First-principles data

formula; space group; system; measured; functional; remark; result
monoclinic Ge4 Ni2 Pd1 Pt1; Pm; (001) biaxial strain, ε = -1%; -; DFT (r2SCAN); -; "lattice constant a 5.485 Å; lattice constant b 3.527 Å; lattice constant c 6.105 Å; density 9.976 g/cm³; mean distance to the nearest neighbour 2.414 Å; shortest distance from Pt to its first shell of neighbours 2.405 Å"
Bi5SbSe2Te7; P3m1; -0.5% biaxial strain in the (0001) plane; -; r2SCAN+D3(BJ); -; calculated band gap 0.24 eV
hexagonal Br1 P1 W1; P-6m2; -; -; r2SCAN+rVV10; -; density of states within about 0.2 eV of the Fermi level 0.836 states/eV per atom
orthorhombic Hf1 Nb1 Si2; Pmmn; -; -; revPBE; -; density of states within about 0.2 eV of the Fermi level 0.415 states/eV per atom
Ta2O5; Cmmm; -; Ta2O5 (phase not stated): band gap 4.0 eV (approximate); TPSS; -; calculated band gap 2.22 eV
tetragonal ordered Sn0.25Si0.25Ge0.5; P-4m2; -; -; PBE+D3(BJ); -; volume 24.9 Å³ per atom
rhombohedral Al1 Pt1; R-3m; -; Al1 Pt1 (P213): density 12.8 g/cm³ (X-ray); DFT-PBEsol; -; "density 12.56 g/cm³; mean distance to the nearest neighbour 2.622 Å; lattice constant a 2.897 Å; lattice constant c 12.12 Å; mean distance from the Pt site to its 12 nearest neighbours 2.759 Å"
trigonal Mg6 S2 Se3 Te1; P3m1; -; -; PET-OMAD-S+D3(BJ) (machine-learned potential); -; "shear modulus (Hill average) 12.44 GPa; Young's modulus (Hill average) 34.44 GPa; elastic constant C11 67.44 GPa; elastic constant C12 44.18 GPa; elastic constant C13 37.25 GPa; elastic constant C33 73.81 GPa"
rock-salt HfN; Fm-3m; -; bulk modulus 260 GPa; DFT-PBE; -; bulk modulus 268 GPa
hexagonal Ga1 In1 O7 Zn4; P63/mmc; (0001) biaxial strain, ε = +2.4%; -; DFT-PBE; -; electron effective mass 0.16 electron masses
rhombohedral ordered LiTa0.5Nb0.5Se3; R3; -; -; SevenNet-0 (machine-learned potential); -; lowest optical phonon at the zone centre (negative if imaginary) 20.26 cm⁻¹
orthorhombic ordered Hf0.25Zr0.75S2; C222; -; -; DFT-PBE; -; formation energy -1.49 eV per atom
CoNiTe2; P-3m1; at 5 GPa; -; CHGNet 0.3.0 (machine-learned potential); -; lowest optical phonon at the zone centre (negative if imaginary) -74.89 cm⁻¹
trigonal Mg1 O3 Zn2; P3m1; -; -; MACE-MPA-0 (machine-learned potential); -; formation energy -1.96 eV per atom
orthorhombic zinc metasilicate; Imm2; (010) biaxial strain, ε = -1%; -; DFT-PBEsol; -; electron effective mass 0.34 electron masses
cubic Ca1 La1 Na3 Se4; P-43m; -; -; SevenNet-l3i5 (machine-learned potential); -; volume 32.9 Å³ per atom
hexagonal Hf1 Pt6 Si6; P6/mmm; pressure: 5 GPa; -; DFT-PBEsol; doubtful; density of states within about 0.4 eV of the Fermi level 0.446 states/eV per atom
monoclinic Ge1 Si11; C2; under +2.25% shear between [100] and [010]; -; GFN1-xTB (tight binding); -; electron effective mass 0.36 electron masses
monoclinic titanium orthosilicate; P2; +0.75% [010] uniaxial strain; -; DFT (r2SCAN); -; longest distance from Ti to its first shell of neighbours 1.819 Å
tetragonal Ba1 O9 Ru3 Sr2; P4/mmm; -; -; DFT-PBE; -; magnetic moment 0.38 μB per atom
orthorhombic Ge1 O6 Si2; C222; (001) biaxial strain, ε = -1.6%; -; DFT-PBEsol; -; "longest distance from Ge to its first shell of neighbours 1.728 Å; strain normal to the (001) plane 1.966 %"
cubic tellurium; Pm-3m; pressure: 4 GPa; -; WC; -; density of states within about 0.4 eV of the Fermi level 0.499 states/eV per atom
hexagonal ordered InSe0.5S0.5; P-6m2; -; -; DFT (LDA); -; "hole mass (harmonic mean over directions) 0.149 m_e; shear modulus (Hill average) 16.11 GPa; Young's modulus (Hill average) 41.31 GPa; elastic constant C11 76.57 GPa; elastic constant C12 25.84 GPa"
4H-strontium manganite; P63/mmc; (0001) biaxial strain, ε = -4.5%; -; DFT-PBE; not the ground state; strain normal to the (0001) plane 2.421 %
cubic Mn1 O4 Rh2; Fd-3m; -; -; TPSS; -; magnetic moment 0.00 μB per atom
tetragonal ordered Ge0.5Si0.5O2; I-4; -; -; hybrid DFT (HSE06); -; calculated smallest direct gap 6.565 eV
face-centered cubic palladium; -; -; bulk modulus 180 GPa (fcc); optB88-vdW; -; bulk modulus 170 GPa
hexagonal Nb1 P1 S4; P-6m2; -; -; optB88-vdW; -; calculated band gap 0.00 eV
trigonal As1 Cd1 I1 Zn1; P3m1; -; -; DFT-PBEsol; doubtful: the gap is so narrow that the bands may be crossed or inverted; calculated band gap 0.12 eV
tetragonal Cr1 N5 Ti3 Zr1; I4mm; (001) biaxial strain, ε = -1.6%; -; DFT-PBEsol; -; strain normal to the (001) plane 0.734 %
tetragonal ordered Cs0.5Li0.5Au; P4/mmm; pressure: 2 GPa; -; DFT-PBE; -; calculated band gap 0.00 eV
tetragonal ordered ZnGe0.25Si0.75N2; P-4; (110) biaxial strain, ε = +1.6%; -; DFT (r2SCAN); -; "lattice constant c 8.548 Å; density 5.120 g/cm³; mean distance to the nearest neighbour 1.836 Å; shortest distance from N to its first shell of neighbours 1.755 Å; longest distance from N to its first shell of neighbours 2.071 Å; strain normal to the (110) plane -0.930 %"